Computed values

Within RPBE ΔSCF on r2SCAN+rVV10 geometries, a Ti atom (in C9H24N3Ti; bonded to 3 N, and to 2 Si and Ti of the surface) of reacted Ti(NEtMe)4 (split into C9H24N3Ti (on Si and Ti) and C3H8N (on Ti)) on bare C54-phase TiSi$_{2}$(001) (coverage = 0.64/nm2) (remark: its lab check passed, but had no case like this; the thin slab distorts; the surface is metastable, as it has a lower form; other products may be lower; less sure for a transition metal in a compound) is found to have a Ti 2p3/2 core-level shift with respect to the substrate line of 1.33 eV.